- Mo (molybdenum) (space group Im-3m, no. 229), step running along [01-1] that results from misorientation towards (111) on the (211) surface, unreconstructed monolayer-high step modeled by a (433) vicinal slab with 6.3 Å terraces, at the Mo site having 10 neighbors within a radius of 3.25 Å: DFT-PBEsol outward displacement from the bulk site (normal to the vicinal surface) -0.08 Å, mean change in its bond lengths from the bulk -1.9 %, centre of its occupied d states (relative to the Fermi level) -2.56 eV